First-principles data

| compound | symmetry | case | theory | remark | electron effective mass [m0] |
|---|---|---|---|---|---|
| Pt₃SeS₅ | Cm, No. 8 | - | r2SCAN+rVV10 | doubtful | 0.29 |
| NiC₄N₂H₈O₄ | C2/m, No. 12 | 2D form, 1-layer | optPBE-vdW | - | 1.33 |
| titanium chloride (TiCl₂) | R3m, No. 160 | - | HSE06+D3(BJ) | - | 1.08 |
| CsPbI₂Cl | Pmn2₁, No. 31 | - | r2SCAN meta-GGA | - | 0.63 |
| lead titanium oxide (PbTiO₃) | P2₁/m, No. 11 | - | GGA-PBEsol | - | 0.83 |
| InGaSTe | R3m | sheet, 3 layers | optB88-vdW | - | 0.18 |
| InAl₅Se₅S | Cm, No. 8 | - | rev-vdW-DF2 | doubtful | 0.42 |
| calcium zirconium niobium oxide (CaZrNb₂O₈) | I-4m2, No. 119 | - | r2SCAN meta-GGA | - | 0.85 |
| Ba₂CN₂BrI | P1, No. 1 | - | HSE06 hybrid DFT | - | 0.43 |
| Ga₆Te₄SeS | Cm, No. 8 | 2D form, 2L | r2SCAN+D4 | - | 0.35 |
| titanium platinum nickel germanide (Ti₃Pt₂NiGe₃) | P3m1, No. 156 | - | DFT-LDA | - | 1.97 |
| rhombohedral Zn₂GeO₄ | - | - | HSE06 hybrid DFT | - | 0.32 |
| lead hafnium zirconium oxide (Pb₂HfZrO₆) | R-3, No. 148 | - | SCAN | - | 0.39 |
| lithium calcium gallium fluoride (LiCaGaF₆) | P312, No. 149 | - | r2SCAN meta-GGA | - | 0.61 |
| barium indium telluride (BaIn₂Te₄) | P4/nbm, No. 125 | - | MS-PBEl | - | 0.28 |
| Hg3Zn2Te5 | Imm2 | - | r2SCAN meta-GGA | doubtful: the gap is so narrow that the bands may be inverted | 0.03 |